Calculated properties

A neutral Ti vacancy defect (Va_Ti) (6-fold site) in VTi2HfO8 [Cm] (36-atom cell) was studied in SOGGA11 (remark: doubtful), where its theoretical largest Eg near the Fermi energy equals 1.708 eV.